Calculated properties

PbCd4TeSe4 (Cm) / DFT-PBEsol (remark: doubtful: two programs disagree under PBEsol) / hole mass (harmonic mean over directions) 1.632 m_e
rhombohedral CaPbF$_{6}$ (R$\bar{3}$) / DFT-PBEsol (remark: doubtful: it relaxed to a cell whose proportions differ from the given one's by over 8%) / hole mass (harmonic mean over directions) 7.758 m_e / shear modulus (Hill average) 10.96 GPa / Young's modulus (Hill average) 21.70 GPa / elastic constant C11 20.05 GPa / elastic constant C12 -9.15 GPa
trigonal AlAsGeSe (P3m1) / mTASK / hole mass (harmonic mean over directions) 0.545 m_e
rhombohedral YGaSe$_{3}$ (R3m) / rev-vdW-DF2 (remark: doubtful: the gap is so narrow that the bands may be inverted) / hole mass (harmonic mean over directions) 0.455 m_e
monoclinic Rb$_{2}$Li$_{2}$ThO$_{4}$ (C2/m) / DFT-r2SCAN (remark: doubtful) / hole mass (harmonic mean over directions) 3.258 m_e
tetragonal CsNaZn$_{2}$P$_{2}$ (P4mm) / DFT (LDA) / hole mass (harmonic mean over directions) 0.423 m_e / shear modulus (Hill average) 12.84 GPa / Young's modulus (Hill average) 33.83 GPa / elastic constant C11 93.54 GPa / elastic constant C12 11.06 GPa
orthorhombic Al$_{2}$TaNbO$_{8}$ (Imm2) / mBJ / hole mass (harmonic mean over directions) 1.984 m_e
Cs2MgPbS4 (I-42m) / r2SCAN+rVV10 / hole mass (harmonic mean over directions) 0.782 m_e
BaHfSiO5 (C2/c) / r2SCAN+D3(BJ)-ATM / hole mass (harmonic mean over directions) 1.527 m_e
monoclinic ScInAl$_{2}$N$_{4}$ (Cm) / DFT-r2SCAN / hole mass (harmonic mean over directions) 0.665 m_e
tetragonal Cd$_{5}$OS$_{4}$ (I$\bar{4}$m2) / r2SCAN+D3(BJ) / hole mass (harmonic mean over directions) 0.362 m_e
TiSHI (R3m) / DFT (LDA) / hole mass (harmonic mean over directions) 1.484 m_e / shear modulus (Hill average) 33.33 GPa / Young's modulus (Hill average) 83.62 GPa / elastic constant C11 185.8 GPa / elastic constant C12 50.51 GPa
Cd3Zn4Se7 (R3m) / DFT-PBEsol / hole mass (harmonic mean over directions) 0.234 m_e / shear modulus (Hill average) 21.05 GPa / Young's modulus (Hill average) 56.32 GPa / elastic constant C11 88.75 GPa / elastic constant C12 41.35 GPa
Na2CdSnS3Se (Cm) / DFT-PBEsol (remark: doubtful) / hole mass (harmonic mean over directions) 1.477 m_e
Zr3TiSe8 (Cm) / DFT-PBEsol (remark: doubtful: the gap is so narrow that the bands may be inverted) / hole mass (harmonic mean over directions) 0.242 m_e
orthorhombic CsTaO$_{3}$ (Cmmm) / DFT-PBEsol / hole mass (harmonic mean over directions) 2.071 m_e / shear modulus (Hill average) 64.40 GPa / Young's modulus (Hill average) 168.1 GPa / Poisson's ratio (Hill average) 0.305 / longitudinal speed of sound in a polycrystal 5.279 km/s
orthorhombic CaCd$_{2}$ZnO$_{4}$ (Imma) / r2SCAN+rVV10 (remark: doubtful) / hole mass (harmonic mean over directions) 0.804 m_e
orthorhombic GaTaO$_{4}$ (Cmmm) / DFT-PBEsol / hole mass (harmonic mean over directions) 1.749 m_e / shear modulus (Hill average) 100.7 GPa / Young's modulus (Hill average) 259.9 GPa / Poisson's ratio (Hill average) 0.290 / longitudinal speed of sound in a polycrystal 6.540 km/s
monoclinic KRbNa$_{2}$ZrS$_{3}$Se (Cm) / DFT (LDA) (remark: doubtful) / hole mass (harmonic mean over directions) 3.555 m_e
triclinic ZnGa$_{2}$STe$_{2}$Se (P1) / PBEsol+D3(BJ) / hole mass (harmonic mean over directions) 0.203 m_e / energy of mixing from ZnGa2SSe3 and ZnGa2STe3 in the P1 structure 14.17 meV/atom
tetragonal ordered AlAs$_{0.8}$Sb$_{0.2}$ (I$\bar{4}$m2) / MS1 (remark: doubtful) / hole mass (harmonic mean over directions) 0.293 m_e
monoclinic Li$_{2}$YSbSe$_{4}$ (P2/m) / rMGGAC / hole mass (harmonic mean over directions) 0.327 m_e
tetragonal LuScV$_{2}$O$_{8}$ (I$\bar{4}$m2) / WC / hole mass (harmonic mean over directions) 5.001 m_e / highest zone-centre vibration of the computed cell 929.2 cm⁻¹
tetragonal Cu$_{4}$HfTe$_{4}$ (I$\bar{4}$2m) / DFT-PBEsol / hole mass (harmonic mean over directions) 0.495 m_e / shear modulus (Hill average) 29.50 GPa / Young's modulus (Hill average) 76.33 GPa / elastic constant C11 87.84 GPa / elastic constant C12 44.49 GPa
Al3GaSnAs2Se (Cm) / DFT-r2SCAN / hole mass (harmonic mean over directions) 0.452 m_e / highest zone-centre vibration of the computed cell 361.1 cm⁻¹ / energy of mixing from Ga4SnAs2Se and Al4SnAs2Se in the I-42m structure -0.950 meV/atom
monoclinic Zn$_{3}$SbI$_{3}$ (Pm) / DFT-PBEsol / hole mass (harmonic mean over directions) 0.226 m_e / shear modulus (Hill average) 10.99 GPa / Young's modulus (Hill average) 27.86 GPa / Poisson's ratio (Hill average) 0.267 / longitudinal speed of sound in a polycrystal 2.630 km/s
rhombohedral Li$_{4}$SrAs$_{2}$ (R$\bar{3}$m) / DFT-PBEsol / hole mass (harmonic mean over directions) 0.340 m_e / shear modulus (Hill average) 33.92 GPa / Young's modulus (Hill average) 79.06 GPa / elastic constant C11 96.94 GPa / elastic constant C12 16.57 GPa
trigonal AlSiO$_{3}$ (P$\bar{3}$1m) / PBEsol+D3(BJ) / hole mass (harmonic mean over directions) 0.837 m_e
monoclinic Mg$_{2}$Zn$_{2}$SnPbO$_{8}$ (C2/m) / DFT-r2SCAN (remark: doubtful) / hole mass (harmonic mean over directions) 3.245 m_e
triclinic NiSe$_{6}$Br$_{2}$ (P$\bar{1}$) / DFT-PBEsol / hole mass (harmonic mean over directions) 1.349 m_e
tetragonal Rb$_{2}$GeF$_{2}$Cl$_{4}$ (I4/mmm) / r2SCAN+D3(BJ)-ATM (remark: doubtful) / hole mass (harmonic mean over directions) 1.352 m_e
orthorhombic ordered MgP$_{0.5}$As$_{1.5}$ (Cmc2$_{1}$) / N12 / hole mass (harmonic mean over directions) 0.205 m_e